First-principles data

Task: estimate the r2SCAN result for an O vacancy near the interface of amorphous ZrO2 on amorphous SiO2 (1.4 Å into the amorphous SiO2 from interface 2, at a site bonded to 2 Si + 1 Zr) (remark: one site in one model; the same calculation in HSE06 missed its lab check).
Answer: transition level above valence band of amorphous ZrO2 (+2/0) 2.85 eV